First-principles data

Crystal  Space group  Case  Method  Remark  Result
decomposition of MoI₂* into MoI* and I* over the Mo/Si-terminated (110) facet of MoSi₂ in its tetragonal phase  -  -  rev-vdW-DF2  the saddle has no imaginary mode on a rigid slab  Mo-I distance in the transition state (breaking bond) 3.81 Å; net Bader charge on the adsorbate in the transition state -0.69 e; zero-point correction to the forward barrier -0.01 eV
In-La codoped zincblende AlN with 8.33% and 8.33% of the cations replaced, respectively  -  relaxed lattice parameters and positions (zero stress), one Al₄₀In₄La₄N₄₈ SQS, no configurational averaging  r2SCAN+rVV10  -  effective coordination number of Al 4.0; mean bond length of Al 1.908 Å; effective coordination number of La 4.0; mean bond length of La 2.310 Å; effective coordination number of In 4.0; mean bond length of In 2.136 Å
N diffusion along the (112̄3)[11̄00] symmetric tilt grain boundary in hcp Ru  -  -  r2SCAN  this method missed its lab check  segregation energy from its most stable site in bulk Ru (negative if bound) -1.54 eV
the aqueous cleavage of the Si-N bond of Si(OH)3-NHSiH3 (a cluster model of silicon nitride) by F⁻  -  6 further explicit waters, etchant at 1 mol/L, associative path  ωB97M-V/SMD//B3LYP-D4  this method missed its lab check; ωB97M-V's Si-N barriers are far below those from measured etch rates  gas-phase electronic part of the Gibbs energy barrier at 25 °C -66.5 kJ/mol; continuum solvation part of the Gibbs energy barrier at 25 °C 50.0 kJ/mol; zero-point part of the Gibbs energy barrier at 25 °C 4.8 kJ/mol; thermal enthalpy part of the Gibbs energy barrier at 25 °C -4.1 kJ/mol; entropic (-TΔS) part of the Gibbs energy barrier at 25 °C 63.7 kJ/mol
acidic Sn–O hydrolysis (cluster: Sn(OH)₃-OSn(OH)₃, model for: SnO₂, etchant: aq. H₃O⁺)  -  6 more waters included explicitly, 1 mol dm⁻³ etchant, proceeds by hydrolysis  PBE0-D3(BJ)/SMD//B3LYP-D4  this method missed its lab check; the change with temperature is unreliable; the metal has fewer neighbors than in many solids, so may react far more easily than its film; the metal may hold too few waters; ωB97M-V's barriers on metals are below measured ones; forms with a further bridge, which can be much lower, were left out  log10 of the Eyring rate per bond in s⁻¹ (80 °C, 1 mol/L of etchant) 5.2; log10 of the Eyring rate per bond in s⁻¹ (160 °C, 1 mol/L of etchant) 6.5
Si monovacancy near the interface between HfO₂ and Si(001)  -  4.6 Å into the Si from interface 2, the lower (001) face of Si against HfO2, at a site bonded to 4 Si  r2SCAN  one site in one model; one charge is only metastable; a nearby site is lower; a lower state of another sort isn't counted; the defect moves or rebonds away from this site; not converged with the cell's size; the same calculation in HSE06 missed its lab check  transition level above valence band of Si (-1/-2) 0.77 eV
InMe3 adsorbed on α-quartz SiO2(0001) with 9.7 F per nm²  -  associative (non-dissociative) adsorption at 0.70 nm⁻²  RPBE-D3//r2SCAN+rVV10  not checked against measurements  adsorption energy (negative if bound) -0.32 eV
Si(100)-(2×1), with one OH and one H on each dimer, and every OH on the same side of the row  -  reaction O-H* + O-Sn(NMe2)3* → (O)2Sn(NMe2)2* + HNMe2 (later ligand exchange; following O-H* + Sn(NMe2)4 → O-Sn(NMe2)3* + HNMe2; the grafted Sn is bonded to one O of the surface), 1.18 nm² cell  transition-state theory on rev-vdW-DF2//r2SCAN+rVV10  r2SCAN+rVV10 missed its lab check on barriers; may be largely strain  log10 of the rate constant of crossing the barrier in s⁻¹ (100 °C) 8.3; log10 of the rate constant of crossing the barrier in s⁻¹ (200 °C) 9.1; log10 of the rate constant of crossing the barrier in s⁻¹ (300 °C) 9.7; log10 of the rate constant of crossing the barrier in s⁻¹ (400 °C) 10.1
bare θ-TaN(0001), ending in Ta  -  surface Ta atom (bonded to H and 3 N, and to O of the adsorbate; level with the adsorbate-free surface's top heavy atom) beside reacted hexafluoroacetylacetone (enol) (split into C5HF6O2 (on Ta) and H (on Ta)), adsorption density 1.12 nm⁻²  RPBE ΔSCF on r2SCAN+rVV10 geometries  its lab check passed, but had no case like this; the surface is metastable, as it has a lower form; its calibration, in a metal, may not carry over; other products may be lower  core-level Ta 4f7/2 binding energy (from the Fermi level, calibrated to one measured line) 23.06 eV
As at the Cu/TiN coincidence phase boundary with (111) planes facing each other and N-terminated TiN  -  substitution at the most compressed Cu site, coverage one solute per 0.66 nm², 4 and 3 surface cells matched, relative rotation 30°, TiN strained -2.4% and -2.4%  r2SCAN  not checked against measurements; an idealized interface, with no sites tried inside the TiN  segregation energy from a substitutional site in bulk Cu (negative if bound) 0.23 eV
gaseous Hf(NMe2)3(OAc)  -  name: (acetato)tris(dimethylamido)hafnium  ωB97M-V//ωB97X-D3(BJ)  not checked against measurements; the ion is at best metastable  adiabatic electron affinity -0.23 eV; anion vertical detachment energy 1.39 eV
N_O + H near the interface of amorphous SiO₂ on amorphous InGaZnO₄  -  a-InGaZnO₄ side of interface 2, d = 1.1 Å  TASK  one site in one model; the glass itself may hold the carrier; the passivant doesn't stay bonded at the defect; includes a wider rearrangement of the stack; an unsure charge correction; the same calculation in HSE06 missed its lab check  transition level above valence band of amorphous InGaZnO4 (+6/0) 0.38 eV
(2×1)-reconstructed Ge(100) surface with one Ge–OH and one Ge–H per dimer, all Ge–OH on the same side of the row  -  C atom (in C6H18N3Sn; bonded to 3 H and N; one of 6 alike) of the adsorbed product of the step O-H* + Sn(NMe2)4 → O-Sn(NMe2)3* + HNMe2, adsorption density 0.78 nm⁻²  r2SCAN+rVV10  the product may have lower forms  shortest bond length C-H 1.09 Å; longest bond length C-H 1.10 Å; bond length C-N 1.45 Å; height above the adsorbate-free surface's top heavy atom 1.9 Å
gallium nitride  -  complex of substitutional Fe on the Ga site and substitutional O on the N site (Fe_Ga–O_N), charge 0, spin 2, about Cs symmetry, nucleus: Fe with 3 N at 1.98 to 2.07 Å and 1 O at 2.20 Å, part of the defect and with the most spin  DD-PBE0 on HSE06 geometries  transition-metal guests' couplings missed their lab check; the orbital term is left out, and may be large  isotropic ⁵⁷Fe hyperfine coupling a -10.5 MHz; axial ⁵⁷Fe hyperfine coupling b (A∥ = a + 2b) 5.66 MHz
aqueous-phase Si–O bond scission in the SiO₂ model cluster Si(OSiH₃)₂F-OSiH₃ by H2O with the assistance of F⁻  -  1 M etchant, 3 more waters treated explicitly, associative channel  LC-ωPBE-D3(BJ)/SMD//B3LYP-D4  this method missed its lab check  Gibbs energy of the fourth intermediate relative to the separated reactants (adduct, 25 °C) 43.1 kJ/mol; Gibbs energy of the fourth transition state relative to the separated reactants (Si-O breaks, 25 °C) 50.6 kJ/mol
cubic diamond (carbon)  -  complex of a B substitutional and a N substitutional (B_C–N_C), spin-1/2 center with charge -1, near-Cs symmetry  DD-PBE0 on HSE06 geometries  -  net spin on all the B atoms 0.00 electrons; net spin on all the C atoms 0.79 electrons; net spin on all the N atoms 0.21 electrons
the gas-phase protolysis BCl3 + CH3SH → BCl2SCH3 + HCl  -  -  transition-state theory with Eckart tunneling on ωB97M-V//ωB97X-D3(BJ)  this method missed its lab check on rates  log10 of the rate constant in cm³ molecule⁻¹ s⁻¹ (100 °C, high-pressure limit) -23.7; log10 of the rate constant in cm³ molecule⁻¹ s⁻¹ (200 °C, high-pressure limit) -21.6; log10 of the rate constant in cm³ molecule⁻¹ s⁻¹ (300 °C, high-pressure limit) -20.2; log10 of the rate constant in cm³ molecule⁻¹ s⁻¹ (400 °C, high-pressure limit) -19.2
solid In(iPr-guan)2Cl  -  P21/c molecular solid, 4 f.u. in each primitive cell, hypothetical packing borrowed from the analogous aluminum compound  rev-vdW-DF2  -  mean In-Cl bond length 2.447 Å; mean In-N bond length 2.224 Å; shortest intermolecular Cl-H contact 2.51 Å; shortest intermolecular H-H contact 2.17 Å; shortest intermolecular C-H contact 2.86 Å; shortest intermolecular In-C contact 4.25 Å
Sn-doped polar orthorhombic HfO₂ (Pca2₁) with Sn on 6.25% of cation sites  -  (001) film, -2% biaxial strain, Hf₃₀Sn₂O₆₄ SQS cell, homogeneous polarization switching via the tetragonal phase  r2SCAN  not checked against measurements  switching barrier 89.5 meV per formula unit; energy of the reversed state relative to the start, with the dopants left in place 0.6 meV per formula unit; spontaneous polarization (half the charge switched along c) 57.4 μC/cm²
inward migration of hydrogen at the Si/Ti-terminated (0001) surface of Ti₅Si₃  -  2.1 H atoms per nm², from the lowest-energy site up to 2.15 Å below the surface to the lowest-energy site 2.15–4.3 Å below it, without tunneling  r2SCAN+rVV10 + harmonic transition-state theory on rescaled rev-vdW-DF2 geometries and vibrations  not checked against measurements; the slab may have a lower magnetic state  log10 of the rate constant in s⁻¹ (200 °C) 7.9; log10 of the rate constant in s⁻¹ (300 °C) 8.8; log10 of the rate constant in s⁻¹ (400 °C) 9.4
dissociation of adsorbed RhCl(PF₃)₂ into adsorbed Rh(PF₃)₂ and Cl on Rh(100)  -  -  harmonic transition-state theory on r2SCAN+rVV10//rev-vdW-DF2  the same calculation in rev-vdW-DF2 missed its lab check on barriers; a ligand is bound by another atom than usual; it probably has a faster way to split  log10 of the backward rate constant in s⁻¹ (300 °C, per site at unit coverages) 5.6
vapor-phase conversion of Al(C₂H₅)₂Cl and Zn(C₂H₅)₂ into Al(C₂H₅)₃ and Zn(C₂H₅)Cl by exchange of ligands  -  -  r2SCAN-D4//ωB97X-D3(BJ)  not checked against measurements  reaction enthalpy at 298 K 14.7 kJ/mol
the gas-phase ligand exchange GaHF2 + BH3 → GaH2F + BH2F  -  -  PBE0-D3(BJ)//ωB97X-D3(BJ)  not checked against measurements  reaction enthalpy at 298 K -64.5 kJ/mol
Hf₀.₅Zr₀.₅O₂(001) thin-film capacitor (polar Pca2_1 phase) with ZrN(001) electrodes at zero bias (short circuit)  -  8 cation planes thick, ordered alloy, rock-salt ZrN strained to fit the film, abrupt single-domain model, polarization counted from cubic fluorite, polarized from bottom to top, with one O moved from the film's outermost layer into the electrode at the bottom interface, one per 53 Å², neutral cell, planes counted from the interface that the polarization points away from  r2SCAN+rVV10  not checked against measurements; the defect may be spread over several sites  defect-induced band shift relative to the Fermi level in cation plane 7 -0.07 eV; defect-induced band shift relative to the Fermi level in cation plane 8 -0.06 eV
oxygen-vacancy–sulfur complex near the interface of an amorphous Al₂O₃ film on amorphous In₃GaZn₂O₈  -  a-In₃GaZn₂O₈ side of interface 1, d = 0.4 Å  r2SCAN  one site in one model; a lower structure may be missing; the passivant doesn't stay bonded at the defect; includes a wider rearrangement of the stack; an unsure charge correction; its depth differs with its charge; not checked against measurements  passivation reaction energy (negative if exothermic) exchanging atoms with orthorhombic S8 (Fermi level at mid-gap of amorphous In3GaZn2O8) -1.09 eV; passivation reaction energy (negative if exothermic) from H2S, releasing H2 (Fermi level at mid-gap of amorphous In3GaZn2O8) -0.81 eV
adlayer of iPr-amd on Al/Cu-terminated θ-CuAl2(101)  -  1.88 nm² cell, iPr-amd: N,N'-diisopropylacetamidinate  r2SCAN+rVV10//rev-vdW-DF2  not checked against measurements; the surface itself rearranges; at best metastable in rev-vdW-DF2; may be far too high, as forms that rebuild the surface were set aside  mean formation energy per adsorbate (2.7 per nm², against CH4(g), NH3(g) and H2(g)) 7.54 eV
4H-SiC (P63mc) doped with magnesium to 1.3×10²¹ cm⁻³ (2.78% of the silicon sites)  -  periodic supercell, dopant charge state q = 0, k site next to 4 C, undoped r2SCAN cell parameters, site point group 3m, SOC not included  TASK on r2SCAN geometries  not checked against measurements; another form is close in energy, and other methods may prefer it  shift of the conduction band edge on doping (aligned at the host's cores) 0.067 eV; spectral weight kept by the conduction band edge 98 %; share of the conduction band edge on Mg 0.5 %; spin splitting of the conduction band edge (minority minus majority) 0.006 eV
Sb_Cu at the fcc Cu Σ9 (221)[11̄0] symmetric tilt grain boundary  -  one Sb per 0.39 nm² of grain boundary, 0 K tensile test along the boundary normal without Poisson contraction, 80-site bicrystal, smallest width 5.1 Å, boundary separation 12 Å, strain referenced to the pristine bicrystal length, tensile positive  r2SCAN  -  normal stress (at 14.25% strain) 12.9 GPa
AlN(0001) with 3/4 ML OH and 1/4 ML H₂O on the Al top layer  -  recoil ejection of N from the surface, 1.00 nm² slab at 0 K, N launched along the outward normal from 2.87 Å below the top atom, 4 bonds to substrate Al  r2SCAN  not checked against measurements  frozen-atom removal energy (to take neutral N far away with every atom frozen) 11.44 eV
Si in bcc W (at the Σ3 (110) twist GB)  -  W-site substitution, solute areal density 1.17 nm⁻²  PBEsol + SOC + Landauer transport  the same calculation in r2SCAN missed its lab check on pure metals' clean boundaries; the functionals differ widely on the added resistance; may not be converged  specific resistance added to the clean boundary's 0.060 fΩ m²; specific resistance 1.70 fΩ m²; mean electron reflection probability 56.0 %; Landauer conductance per area 0.3296 ×10¹⁵ S/m²
titanium carbide  Fm3̄m  Bi diffusion via vacancies, replacing titanium, with a titanium-site vacancy as its partner  PBEsol on r2SCAN geometries  not checked against measurements  solute-vacancy binding energy (positive if they attract) 3.24 eV
the reaction Co(acac)2* → Co(CH3C(O)CHC(CH2)O)(acac)* + H* on Co/Si-terminated CoSi(100) precovered with 1.9 acac per nm²  -  1.56 nm² cell, acac: acetylacetonate  harmonic transition-state theory on rev-vdW-DF2  this method missed its lab check on clean surfaces' barriers; may be too fast, as any rise to the separated fragments isn't counted  log10 of the forward rate constant in s⁻¹ (200 °C) 0.4; log10 of the forward rate constant in s⁻¹ (300 °C) 2.4; log10 of the forward rate constant in s⁻¹ (400 °C) 3.8